Calculated properties

Crystal & Symmetry & Case & Method & Minimum anti-site pair energy [eV] \\
\hline
Sr2Cu2ZrSe5 & C2/m & - & r2SCAN+rVV10 & 1.13 \\
BiHoRa2O6 & Fm-3m & elements: metals & r2SCAN & 1.86 \\